Crystal & Symmetry & Method & Bulk modulus B$_{0}$ [GPa] \\
\hline
Cu$_{5}$HgSn$_{2}$Te$_{4}$Se$_{4}$ & P2, No. 3 & DFT (r2SCAN) & 57 \\